r²SCAN predicts that CuMn2O4 (copper manganite) in I41/amd, tetragonal has a density of 5.50 g/cm³, an energy above competing phases of 28 meV/atom, a cohesive energy of 4.81 eV/atom and a states at Fermi level of 0.47 per eV per atom. When CuMn2O4 (Fd-3m) is measured, the density is 5.01 g/cm³.

r²SCAN gives LuAuO2 in R-3m, rhombohedral a density of 10.74 g/cm³, an energy above competing phases of 58 meV/atom and a cohesive energy of 5.78 eV/atom.

r²SCAN+U gives NiTi7V7O24(PO4) in P1, triclinic a density of 3.84 g/cm³ and an energy above competing phases of 83 meV/atom.

vdW-DF3-opt2 predicts that RbPb2I4Br in P21/c, monoclinic has a density of 6.02 g/cm³ and an energy above competing phases of 14 meV/atom.

r²SCAN gives ThCo2 in R-3m, rhombohedral a density of 11.93 g/cm³ and a cohesive energy of 5.16 eV/atom.

r²SCAN gives NbSb3O8 in P-1, triclinic a density of 5.99 g/cm³ and a cohesive energy of 4.93 eV/atom.

r²SCAN+rVV10 gives K4MgO3 in P-1, triclinic a density of 2.73 g/cm³ and a cohesive energy of 3.40 eV/atom.

r²SCAN predicts that Zr5HgC4 in R-3m, rhombohedral (spin-restricted) has a density of 7.71 g/cm³, a cohesive energy of 6.80 eV/atom and a states at Fermi level of 0.217 per eV per atom.